DFT results

## monoclinic Ga2O3, Cd on the Ga site, charge +1, spin 1, on the Ga site with 6 O at a mean 2.00 Å, about Cs symmetry, nucleus: O with 2 Ga at 1.88 to 2.01 Å and 1 Cd at 2.17 Å, with the most spin, mean of 2 alike
DD-PBE0 on HSE06 geometries results
isotropic ¹⁷O hyperfine coupling a: -16.4 MHz
axial ¹⁷O hyperfine coupling b (A∥ = a + 2b): -41.5 MHz
quadrupole coupling eQVzz/h of ¹⁷O: -9.51 MHz
net spin on the atom (in its Voronoi cell): 0.519 electrons

## θ-Al2O3 (space group C2/m, #12), Hf-vacancy pair (Hf(Al)–V(Al)), charge 0, spin 1, on the Al site with 4 O at a mean 1.77 Å and the Al site with 4 O at a mean 1.77 Å, about Cs symmetry, nucleus: O with 3 Al at 1.76 to 1.88 Å, 2.67 Å from the atom with the most spin, mean of 2 alike
PBEsol on HSE06 geometries results
remark: the ground state is unsure
isotropic ¹⁷O hyperfine coupling a: -0.59 MHz
axial ¹⁷O hyperfine coupling b (A∥ = a + 2b): -4.00 MHz
quadrupole coupling eQVzz/h of ¹⁷O: 2.21 MHz
net spin on the atom (in its Voronoi cell): 0.048 electrons